{"compound": "Si vacancy with added H near the interface of amorphous SiO2 on amorphous InGaZnO4", "system": "1.8 Å into the amorphous SiO2 from interface 1", "method": "HSE", "remark": "one site in one model; includes a wider rearrangement of the stack; an unsure charge correction; the passivant doesn't stay bonded at the defect; the defect moves or rebonds away from this site; not checked against measurements", "E_B, positive when bound, relative to interstitial H 4.1 Å deep in amorphous SiO2, E_F = E_CBM of amorphous InGaZnO4 [eV]": 2.46}